Calculated properties

With r2SCAN on HSE06 geometries, we obtain for Fe on the Si site (FeSi) in zinc-blende SiGe (an ordered alloy, charge -2, spin 2, about Td symmetry, nucleus: Ge with 4 Si at 2.39 to 2.40 Å, 9.92 Å from the atom with the most spin, mean of 12 alike) (remark: the isotropic part lacks core polarization) an isotropic ⁷³Ge hyperfine constant of 1.01 MHz and a b(⁷³Ge) (hyperfine tensor with A∥ = a + 2b) of -0.08 MHz.
Calculations on the H–Si complex (Hᵢ–Si_Ge) in diamond-cubic Ge [Fd-3m] (at the measured lattice, charge 0, spin 1/2, about C3v symmetry, nucleus: Ge with 4 Ge at 2.43 to 2.45 Å, 3.71 Å from the atom with the most spin, mean of 3 alike) with PBEsol on HSE06 geometries (remark: this charge is never the stable one; probably depends on the cell's size; the isotropic part lacks core polarization) yield an isotropic ⁷³Ge hyperfine constant of -11.3 MHz and a b(⁷³Ge) (hyperfine tensor with A∥ = a + 2b) of 0.10 MHz.
Calculations on the N–N complex (NO–NO) in quartz-type GeO₂ (charge -1, spin 1/2, about C1 symmetry, nucleus: Ge with 3 O at 1.74 to 1.76 Å and 1 N at 1.81 Å, 1.81 Å from the atom with the most spin) with r2SCAN on HSE06 geometries (remark: this charge is never the stable one; the isotropic part lacks core polarization) yield an isotropic ⁷³Ge hyperfine constant of 20.6 MHz and a b(⁷³Ge) (hyperfine tensor with A∥ = a + 2b) of -0.56 MHz.
Calculations on Ge on La's site next to Y on La's site in hexagonal La2O3 [P-3m1] (charge 0, spin 1/2, about Cs symmetry, nucleus: Ge with 4 O at 1.88 to 1.93 Å, part of the defect and with the most spin) with DD-PBE0 on HSE06 geometries (remark: this charge is never the stable one; the isotropic part lacks core polarization) yield an isotropic ⁷³Ge hyperfine constant of -703 MHz and a b(⁷³Ge) (hyperfine tensor with A∥ = a + 2b) of -12.6 MHz.
Calculations on Ge on Y's site next to Ge on Y's site in cubic Y2O3 [Ia-3] (charge +1, spin 1/2, on the Y site with 6 O at a mean 2.28 Å and the Y site with 6 O at a mean 2.28 Å, about C1 symmetry, nucleus: Ge with 4 O at 1.77 to 1.81 Å, part of the defect, 3.89 Å from the atom with the most spin) with HSE (remark: this charge is never the stable one; the isotropic part lacks core polarization) yield an isotropic ⁷³Ge hyperfine constant of -0.90 MHz and a b(⁷³Ge) (hyperfine tensor with A∥ = a + 2b) of -0.07 MHz.